BaSiP₂O₈ [C2/m], Mo dopant on a Si site, sublattice concentration 1/4 / DD-r²SCANH / computed ε(lowest unoccupied) − ε(highest occupied) 4.489 eV / net spin magnetic moment per cell 2 μB / max. atomic spin moment ms 1.738 μB
CuPt₃Y₂Ge₄ [C222], Ni dopant on a Pt site (4-fold site), sublattice concentration 1/9 / PET-OMat-S (machine-learned potential) / substitutional energy 0.57 eV
Ag₇Au₄ [P6̄m2] / MS-B86bl / electronic density of states near the Fermi level (within about 0.4 eV) 0.283 states/eV per atom
Ag3CuO2 [R-3m], F substituting for O, 1 in 8 / r2SCAN / lattice parameter along the a axis 7.085 Å / unit cell dimension c 7.016 Å / average distance from the dopant site to its nearest neighbor 1.878 Å / per-atom volume change ΔV/V0 2.214 %
CuYSrS₃ [P2₁/m], neutral vacant S site (next to 2 Sr and 3 Y), 36-atom supercell / PBEsol (remark: doubtful) / net spin magnetic moment per cell 0.333 μB / max. atomic spin moment ms 0.018 μB
SrLaNi10 [Pmmm], Al substituting for Ni (site 3 of 5), 1 in 20 / PBEsol / electronic density of states near the Fermi level (within about 0.4 eV) 1.205 states/eV per atom / degree of spin polarisation around EF -24.60 % / net spin magnetic moment per cell 4.587 μB / max. atomic spin moment ms 0.359 μB
Cu₅Ag₂Ni [R3m], Li dopant on a Cu site (site 2 of 5), Li doping level: 5% / N12 (remark: doubtful) / net spin magnetic moment per cell 0.020 μB
HfZrNb2N4 [P3m1], neutral Nb-on-Zr antisite, 32-atom cell / BEEF-vdW / electronic density of states near the Fermi level (within about 0.4 eV) 0.289 states/eV per atom
TaCo2Cu [P4/mmm], neutral Cu-on-Co antisite, 32-atom cell, from the pure elements / PET-OMat-S (machine-learned potential) / defect formation enthalpy ΔHf 1.03 eV
ZnMn₄Ta [F4̄3m], neutral Zn-on-Ta antisite, 24-atom supercell / SCAN+rVV10 / degree of spin polarisation around EF 32.58 %
Pb₃Ca [Pm3̄m], neutral Ca-on-Pb antisite, 32-atom supercell / r2SCAN / average outward relaxation of the first-neighbor shell around the defect 0.023 Å / largest host-atom relaxation distance 0.172 Å
Si₃Ge₂Sn [Pm] / r2SCAN / lattice parameter along the a axis 6.977 Å / b lattice parameter 4.031 Å / unit cell dimension c 9.913 Å
KLiS [P63/mmc], (11-20) surface, 10.4 Å film / PBEsol / electron affinity 1.92 eV
Al₂Au₂Sr [P4/nmm], neutral vacant Sr site, 40-atom supercell / r2SCAN / average outward relaxation of the first-neighbor shell around the defect -0.036 Å / largest host-atom relaxation distance 0.084 Å
SrRuIrSi2 [I-4m2] / PBEsol / formation enthalpy -0.81 eV/atom
Co₇Fe₂Zr₂Hf [C2] / r2SCAN / formation enthalpy -0.19 eV/atom